Simulation summary

[DFT (PBE)] HfTiO4 (P21/m), at 1.5 GPa: lattice constant a = 5.307 Å, lattice constant b = 3.395 Å, lattice constant c = 7.440 Å, density = 7.405 g/cm³, mean distance to the nearest neighbour = 1.985 Å, shortest distance from O to its first shell of neighbours = 1.954 Å [expt.: HfTiO4 (Pbcn) at ambient pressure: density 7.21 g/cm³]
[hybrid DFT (HSE06)] indium gallium aluminum phosphide In3Ga2AlP6 (P3m1): calculated smallest direct gap = 1.403 eV
[PET-OMat-S (machine-learned potential)] Ti-Ta-Ru compound TiTaRu2 (P4/mmm): volume = 15 Å³ per atom
[PET-OMat-S+D3(BJ) (machine-learned potential)] Ga4TeSe2S (P3m1): elastic constant C44 = 10.85 GPa, Poisson's ratio (Hill average) = 0.203